formula & space group & system & theory & volume [A^3/atom] \\
\hline
orthorhombic AlIn$_{4}$P$_{4}$Sb & Imm2 & (001) in-plane biaxial strain of +1.5% & GFN1-xTB (tight binding) & 26.7 \\
monoclinic Ag$_{3}$Br$_{3}$Cs$_{2}$I$_{2}$ & C2/m & - & LDA & 31.0 \\
monoclinic Co$_{4}$Fe$_{3}$Pd & Pm & (001) in-plane biaxial strain of -1.5% & EAM (force field) & 11.6 \\
triclinic Ag$_{2}$CaPbSSe$_{3}$ & P1 & under 0.5 GPa & PET-MAD-S 1.6 (machine-learned potential) & 25.4 \\
tetragonal Li$_{2}$Nb$_{2}$O$_{7}$Pb & I4/mmm & - & GGA-PBEsol & 11.7 \\
orthorhombic CdK$_{2}$SiTe$_{4}$ & Fmm2 & (010) in-plane biaxial strain of +2.25% & r2SCAN+rVV10 & 33.3 \\
tetragonal O$_{8}$PSc$_{2}$V & I$\bar{4}$m2 & under 1.5 GPa & GGA-PBEsol & 11.0 \\
monoclinic Cd$_{6}$S$_{3}$Se$_{4}$Sn & Cm & - & GGA-PBEsol & 21.7 \\
orthorhombic F$_{5}$MgSb & Immm & - & PET-MAD-S 1.6 (machine-learned potential) & 14.4 \\
wolframite-type GaO$_{4}$Ta & - & (010) in-plane biaxial strain of +2% & HSE & 10.8 \\
rhombohedral Li$_{3}$NbS$_{3}$Se & R3m & - & HSE & 28.8 \\
BiTe2 & C2/m & - & GGA-PBEsol & 32.2 \\